Calculated properties

[DFT (r2SCAN)] 3C-gallium(III) phosphide, Vac_P-mediated As_P diffusion, path: the lowest for long-range travel, charge -1 (remark: a rival form or path lies close; it may have changed its form; not checked against measurements): migration energy at -2% biaxial strain in the (001) plane for the most favorable orientation = 2.678 eV